DFT results

## Cd1 Li2 Sb1 (Fm3̄m)
r²SCAN results
average net Bader charge per Li atom: 0.87 e
average net Bader charge per Cd atom: -0.29 e
average net Bader charge per Sb atom: -1.45 e

## Co3 Ga7 (Im3̄m)
r²SCAN results
average net Bader charge per Co atom: -0.54 e
average net Bader charge per Ga atom: 0.23 e

## As₄S₄ (arsenic monosulfide) (C2/c)
r2SCAN+rVV10 results
average net Bader charge per As atom: 0.57 e
average net Bader charge per S atom: -0.57 e

## monoclinic Nb₆C₅ (C2/m)
r²SCAN results
average net Bader charge per Nb atom: 1.56 e
average net Bader charge per C atom: -1.87 e

## ScPd6Bi (P4/mmm)
r²SCAN results
average net Bader charge per Sc atom: 1.68 e
average net Bader charge per Pd atom: -0.39 e
average net Bader charge per Bi atom: 0.68 e

## ordered TiSb₀.₅P₀.₅ (R3m)
r²SCAN results
average net Bader charge per Ti atom: 1.38 e
average net Bader charge per Sb atom: -1.03 e
average net Bader charge per P atom: -1.74 e

## Ca2 P7 Ru12 (P6̄)
r²SCAN results
average net Bader charge per Ca atom: 1.38 e
average net Bader charge per Ru atom: -0.04 e
average net Bader charge per P atom: -0.33 e

## Nb2 Ru3 Sc1 (P4/mmm)
r²SCAN results
average net Bader charge per Sc atom: 1.53 e
average net Bader charge per Nb atom: 1.18 e
average net Bader charge per Ru atom: -1.29 e